Cu$_7$Au in Fm-3m was studied in GFN1-xTB (tight binding) (remark: without LO-TO splitting), where its highest optical phonon frequency at Γ equals 158 cm^-1.